Calculated properties

the reaction AlH2(hfac)* → AlH(hfac)* + H* on Al/Cu-terminated η2-CuAl(001) (axes b < c < a), hfac: hexafluoroacetylacetonate / RPBE//rev-vdW-DF2 (remark: this method puts whole depositions too far uphill) / reaction energy (each species adsorbed separately): 0.07 eV
net deposition reaction 5MoOCl4(g) + 13SiH4(g) = Mo5Si3(s) + 5SiCl4(g) + 5SiO(g) + 26H2(g) / r²SCAN+rVV10//rev-vdW-DF2 (remark: this method missed its lab check, putting depositions too far uphill) / electronic reaction energy: -8.25 eV / reaction free energy with each gas at 1 bar (200 °C): -18.66 eV / reaction free energy with each gas at 1 bar (300 °C): -20.62 eV / reaction free energy with each gas at 1 bar (400 °C): -22.64 eV
a-In-Zn-O (cation ratio In:Zn = 2:1), In atom (neighbours O at 2.01, 2.04, 2.08, 2.22 and 2.34 Å; nearest metal In at 3.23 Å; 3.64 Å from the defect) at an O vacancy (charge +2; the missing O was bonded to 4 In and 1 Zn; nearest metals Zn at 2.3 Å, In at 2.4 Å, In at 2.4 Å, In at 2.5 Å and In at 2.8 Å) / r2SCAN meta-GGA (remark: not checked against measurements; a learned potential made the glass; includes a lasting rearrangement of the glass; without the cell's charged background, about 0.2 eV higher per unit of positive charge; with the core hole its sign may differ) / initial-state In 1s binding-energy shift (relative to its element's mean in the defect-free film): -0.13 eV / initial-state In 1s binding-energy shift (relative to the same atom without the defect): -0.18 eV
hexagonal B2Zr in P6/mmm, #191, vacancy-mediated Re diffusion, substitutional on the Zr site, paired with V_Zr / optB86b-vdW on r²SCAN geometries (remark: not checked against measurements; activation energies built on it missed their lab check) / migration barrier (within the (001) plane): 5.91 eV / upper bound on the migration barrier (in all three dimensions): 8.40 eV / top of the highest hop in which the guest moves (above the lowest guest-vacancy pair): 5.91 eV
amorphous multicomponent oxide with In, Ga and Zn cations in a mole ratio of 3:2:1, In atom (bonded to 6 O; 3.58 Å from the defect) at an O vacancy holding one H (charge -1; as H on metal; the missing O was bonded to 1 In, 2 Ga and 1 Zn; nearest metals Ga at 1.8 Å, In at 1.9 Å, Ga at 2.3 Å, Zn at 2.3 Å and Ga at 3.5 Å) / r2SCAN meta-GGA (remark: such values missed their lab check, which had only other elements; a learned potential made the glass; metals trap two of the electrons, and in HSE06 such forms are almost never as stable as charge +1) / quadrupole coupling C_Q of ¹¹⁵In: 144 MHz / field-gradient asymmetry η: 0.48
hydroxylated m-ZrO2(-111) (4.5 bridging OH nm⁻²), reaction O-Zr(OtBu)3* + H2O → O-Zr(OH)(OtBu)2* + tBuOH (co-reactant's ligand exchange; following O-H* + Zr(OtBu)4 → O-Zr(OtBu)3* + tBuOH; the grafted Zr is bonded to two O of the surface), in-plane supercell area of 1.33 nm² / transition-state theory on r²SCAN+rVV10 (remark: this method missed its lab check on barriers; a higher saddle may lie on the way; the barrier may be largely the molecule's release from another site) / log10 of the rate of crossing the barrier in s⁻¹ (from the gas at 1 Torr, per free site, 300 °C): 3.5 / log10 of the rate of crossing the barrier in s⁻¹ (from the gas at 1 Torr, per free site, 400 °C): 3.2 / log10 of the rate constant of crossing the barrier in s⁻¹ (from the adsorbed state, 100 °C): -0.2 / log10 of the rate constant of crossing the barrier in s⁻¹ (from the adsorbed state, 200 °C): 2.5 / log10 of the rate constant of crossing the barrier in s⁻¹ (from the adsorbed state, 300 °C): 4.3 / log10 of the rate constant of crossing the barrier in s⁻¹ (from the adsorbed state, 400 °C): 5.6
a single Ge adatom on Ag(100) / r²SCAN+rVV10 / distance to the nearest Ag atom (at its lowest site): 2.56 Å / height above the clean surface's outermost atom (at its lowest site): 1.45 Å / Bader charge (at its lowest site): 0.13 e / magnitude of its Hirshfeld spin moment (at its lowest site): 0.00 μB
layered hexagonal Al0.75Sc0.25N alloyed with Mg and Zr (2.08% and 2.08% of the cation sublattice, respectively), flat layers imposed, σ = 0, single SQS configuration, Al34Sc12ZrMgN48 / HSE06 on r²SCAN+rVV10 geometries (remark: not checked against measurements) / highest filled level relative to the wurtzite phase's (aligned at the anions): 1.22 eV / lowest empty level relative to the wurtzite phase's (aligned at the anions): -0.44 eV
W(110) slab with a p(2×1) array of O adatoms in threefold-coordinated hollows (½ monolayer), C atom (in C6H14N; bonded to 3 H and C; one of 4 alike) of the adsorbed product of the step SiH3(NiPr2) → SiH3* + NiPr2*, coverage = 0.88/nm2 / PBEsol ΔSCF on r²SCAN+rVV10 geometries (remark: not checked against measurements; the product may have lower forms) / core-level C 1s binding-energy shift (relative to C bonded to 3 H and C in gaseous SiH3(NiPr2), after adding the adsorbate-free surface's work function): -0.84 eV
surface IrCl(CO)3 splitting into IrCl(CO)2 and CO, all adsorbed, on Al/Ir-terminated IrAl(110) precovered with 2.0 CH3CH(CH2)CH3 per nm², in-plane cell area 1.02 nm² / RPBE//rev-vdW-DF2 (remark: a bond is so stretched that an adsorbate may be little more than its pieces; an adsorbed state may be short-lived; it may split as it lands; further bonds break past the saddle) / activation barrier from the adsorbed reactant: 0.43 eV
gaseous AlMe2(iBu), name: isobutyldimethylaluminium / binary-encounter-Bethe (BEB) theory on G0W0 levels//ωB97X-D3(BJ) (remark: not checked against measurements) / total electron-impact ionization cross section at 10 eV: 0.0850 Å² / total electron-impact ionization cross section at 12 eV: 0.746 Å² / total electron-impact ionization cross section at 15 eV: 3.15 Å² / total electron-impact ionization cross section at 20 eV: 8.46 Å² / total electron-impact ionization cross section at 30 eV: 15.7 Å² / total electron-impact ionization cross section at 50 eV: 21.1 Å²
(111)-oriented polar orthorhombic ZrO2 (space group Pca2_1) between short-circuited (0001)-oriented ruthenium electrodes, 6 cation planes thick, hcp Ru strained to fit the film, abrupt single-domain model, polarization counted from cubic fluorite, with 1/2 O added and 1/2 H added for each outermost cation at its top interface / PBEsol on r²SCAN+rVV10 geometries (remark: not checked against measurements) / difference between the polarities in the two interfaces' mean electron barrier (polarized up minus down): 0.07 eV / energy difference between the polarities (polarized up minus down): -0.46 J/m²
solid Co(C7H9N)2(hfac)2 (C7H9N has SMILES CCc1ccncc1), type: molecular crystal, space group: P21/c, Z (primitive): 2, model: ordered (actual crystal disordered) / rev-vdW-DF2 (remark: this method missed its lab check on differences between like compounds; this functional's sublimation energies depend on the pseudopotentials) / static sublimation energy (no vibrations): 165.5 kJ/mol / sublimation enthalpy at 298 K (estimated as the static energy minus 2RT): 160.6 kJ/mol / energy to separate the crystal into unrelaxed molecules: 181.9 kJ/mol / energy change of a free molecule on relaxing from its shape in the crystal: -16.3 kJ/mol
Cl/Al(100) at a coverage of 18.9 atoms/nm², recoil ejection of AlCl2 from the surface, single trajectory, 2.353 eV kick to the whole AlCl2 group along the outward normal (2 Al-Cl surface bonds, Al 1.30 Å below the topmost atom), 1.27 nm² cell at 0 K, fragment taken as the kicked atoms with the ligands they carried, less any lost on the way / r²SCAN molecular dynamics (remark: may be off, as the trajectory didn't conserve energy well) / kinetic energy of the departing fragment along the normal (at 845.45 fs): 0.08 eV / kinetic energy of the departing fragment along the normal (at 977.91 fs): 0.05 eV
bare GaN (10-10) substrate, surface N atom (bonded to 3 Ga, and to C of the adsorbate; 0.1 Å below the adsorbate-free surface's top heavy atom) beside intact adsorbed HCOOH, coverage = 1.01/nm2 / r²SCAN ΔSCF on r²SCAN+rVV10 geometries (remark: its lab check passed, but had no case like this; at best metastable, as a reacted form is lower) / core-level N 1s binding energy (from the vacuum level of the adsorbate-free surface, calibrated to one measured line): 401.99 eV / core-level N 1s binding-energy shift (relative to the substrate's own line): 0.20 eV / initial-state part of the N 1s shift (relative to the substrate's own line): -0.33 eV / final-state (screening) part of the N 1s shift (relative to the substrate's own line): 0.53 eV
rutile GeO2 in P42/mnm, N on O's site next to N on O's site, in its lowest form at each charge / HSE06 hybrid DFT (remark: not checked against measurements) / relaxation volume (charge +2, Fermi level at the valence band top): 12.4 Å³ / relaxation volume (charge +2, Fermi level at the conduction band bottom): 29.3 Å³ / slope of the formation energy with tensile biaxial strain in the (001) plane (charge +2, Fermi level at the valence band top): -262 meV/% / slope of the formation energy with tensile strain under uniaxial stress along [100] (charge +2, Fermi level at the valence band top, minimum over orientations): -93 meV/% / slope of the formation energy with tensile strain under uniaxial stress along [100] (charge +2, Fermi level at the valence band top, maximum over orientations): -50 meV/%
amorphous In-Ga-Zn oxide (In:Ga:Zn = 1:1:4), O atom (bonded to 1 In, 1 Ga and 1 Zn; 3.71 Å from the defect) at interstitial H (charge -1; as a hydroxyl; nearest metals Ga at 2.5 Å, Zn at 2.6 Å, Zn at 2.6 Å, Zn at 2.9 Å and Ga at 2.9 Å) / r2SCAN meta-GGA (remark: not checked against measurements; a learned potential made the glass; it may ionize in a larger cell; metals trap two of the electrons, and in HSE06 such forms are almost never as stable as charge +1; without the cell's charged background, about 0.2 eV higher per unit of positive charge; with the core hole its sign may differ) / initial-state O 1s binding-energy shift (relative to its element's mean in the defect-free film): -0.30 eV / initial-state O 1s binding-energy shift (relative to the same atom without the defect): -0.02 eV
CH3CHCH2 adsorbed on the Al-terminated Ni2Al3(10-11) surface / RPBE//rev-vdW-DF2 (remark: the same calculation in rev-vdW-DF2 missed its lab check on binding energies) / harmonic free energy of adsorption at 10 Pa (200 °C): 0.35 eV / harmonic free energy of adsorption at 10 Pa (300 °C): 0.62 eV / harmonic free energy of adsorption at 10 Pa (400 °C): 0.89 eV
a-In-Zn-O (cation ratio In:Zn = 1:2), Zn atom (neighbours O at 1.87, 1.88 and 1.93 Å; nearest metal Zn at 2.88 Å; 2.32 Å from the defect) at an O vacancy (charge +2; the missing O was bonded to 4 Zn; nearest metals Zn at 2.0 Å, Zn at 2.1 Å, Zn at 2.3 Å, Zn at 2.5 Å and Zn at 3.5 Å) / LAK ΔSCF on r²SCAN geometries (remark: not checked against measurements; a learned potential made the glass; includes a lasting rearrangement of the glass; without the cell's charged background, about 0.2 eV higher per unit of positive charge) / core-level Zn 2p binding-energy shift (relative to its element's mean in the defect-free film): 0.87 eV
inverse spinel O4SnZn2 in P4_122, #91, C-on-Sn substitution, best-case growth conditions for incorporation, μ_C = 0 eV and μ_Sn = -1.03 eV with the elemental standard states as zero / r²SCAN with HSE06 band edges (remark: not checked against measurements) / formation energy with Fermi level at valence band top (charge 0): 2.62 eV / formation energy with Fermi level in mid gap: 2.62 eV
a single Mo adatom on Au(111) under 1.5% of biaxial tension / transition-state theory on PBEsol with r²SCAN+rVV10's prefactor (remark: not checked against measurements; the prefactor is assumed, and may be tenfold off) / rate per path of exchange with a surface atom (25 °C): 11000 s⁻¹ / rate per path of exchange with a surface atom (100 °C): 510000 s⁻¹ / rate per path of exchange with a surface atom (250 °C): 3.9e+07 s⁻¹ / rate per path of exchange with a surface atom (400 °C): 4.3e+08 s⁻¹
aqueous conversion of [Mg(C10H12N2O8)(H2O)]²⁻ (distorted octahedral, singlet, ligand bound by 2 amine N and 3 carboxyl O) to [Mg(C10H12N2O8)]²⁻ (octahedral, singlet, ligand bound by 2 amine N and 4 carboxyl O), balanced by liquid water; ligand, in any protonation state: ethylenediaminetetraacetate / r²SCAN-D4/SMD//B3LYP-D4 with no outer waters (remark: not checked against measurements) / standard Gibbs energy change at 25 °C: -9.0 kJ/mol
hexagonal CMo in P-6m2, #187, vacancy-mediated Si diffusion, substitutional on the C site, paired with V_C / RPBE on r²SCAN geometries (remark: not checked against measurements) / solute-vacancy binding energy (positive if they attract): 0.18 eV
layered hexagonal ZnO alloyed with Na and In (16.7% and 16.7% of the cation sublattice, respectively), flat layers imposed, σ = 0, single SQS configuration, Zn32Na8In8O48 / r²SCAN+rVV10 / effective coordination number of Zn: 4.2 / mean bond length of Zn: 2.030 Å / effective coordination number of Na: 4.9 / mean bond length of Na: 2.242 Å / effective coordination number of In: 4.8 / mean bond length of In: 2.113 Å
N_i near the SiO2/Si3N4 interface, 1.1 Å from interface 2 on the a-SiO2 side, q = +1: 1 N + 1 Si neighbours, q = -3: 3 Si neighbours / r2SCAN meta-GGA (remark: one site in one model; a metastable level in HSE06; includes a wider rearrangement of the stack; the defect moves or rebonds away from this site; not converged with the cell's size; an unsure charge correction; the same calculation in HSE06 missed its lab check) / transition level above valence band of amorphous Si3N4 (-2/-3): 1.65 eV
amorphous multicomponent oxide with In, Ga and Zn cations in a mole ratio of 1:4:1, O atom (bonded to 1 In, 2 Ga and 1 Zn; 3.51 Å from the defect) at interstitial H (charge +1; as a hydroxyl; nearest metals Ga at 2.2 Å, Zn at 2.4 Å, Ga at 2.7 Å, In at 2.8 Å and In at 2.9 Å) / r2SCAN meta-GGA (remark: such values missed their lab check; a learned potential made the glass; the sign means little, as η is near 1) / quadrupole coupling C_Q of ¹⁷O: 1.58 MHz / field-gradient asymmetry η: 1
Ir(CH2CHCH2)(CO)3 on the (211) surface of iridium precovered with 2.2 CH2CHCH2 species per nm², in-plane cell area 1.82 nm² / optB88-vdW//rev-vdW-DF2 (remark: the same calculation in rev-vdW-DF2 missed its lab check on clean surfaces; it may split as it lands) / adsorption energy (negative if bound): -3.40 eV
the gas-phase oxidative addition WCp2 + HBr → WHCp2Br / r²SCAN-D4//ωB97X-D3(BJ) (remark: the same calculation in ωB97M-V missed its lab check on transition metals' reaction enthalpies; strong spin-orbit coupling is left out) / reaction enthalpy at 298 K: -234.9 kJ/mol
Si replacing Hf near the interface of an amorphous HfO2 layer on amorphous In3GaZn2O8, layer: amorphous In3GaZn2O8, distance from interface 1: 0.2 Å, bonded atoms: 6 O / HISS (remark: one site in one model; includes a wider rearrangement of the stack; involves a charge at which the stack's own anions bond to each other; not converged with the cell's size; the same calculation in HSE06 missed its lab check) / effective correlation energy U (charge +1): -1.03 eV
monoclinic Al7N8Sc in Cm, #8, Pd interstitial defect, ordered alloy / G0W0@r²SCAN + r²SCAN relaxation energies (remark: a lower state may be missing; less sure for a partly filled d or f shell; an unsure finite-size correction; the carriers may be the host's own; a charge may not be stable; the host's gap may be too narrow; not converged with the cell's size; not checked against measurements) / transition level above valence band (+4/+3): 0.55 eV
aqueous-phase Si–Si bond scission by water (aided by H3PO4) in the SiH(OH)2-SiH3 cluster model of Si, 1 M etchant, +3 explicit H2O, direct reaction, no adduct formed / r²SCAN-D4/SMD//B3LYP-D4 (remark: this method missed its lab check) / Gibbs energy barrier at 25 °C (largest rise from the reactants or any minimum reached first): 94.0 kJ/mol / log10 of the Eyring rate per bond in s⁻¹ (25 °C, 1 mol/L of etchant): -3.7
dissociation of adsorbed CoO(Me-amd) into adsorbed CoO and adsorbed Me-amd on Co(0001), Me-amd: N,N'-dimethylacetamidinate / r²SCAN+rVV10//rev-vdW-DF2 (remark: the same calculation in rev-vdW-DF2 missed its lab check; the saddle has no imaginary mode on a rigid slab) / activation barrier from the adsorbed reactant: 0.90 eV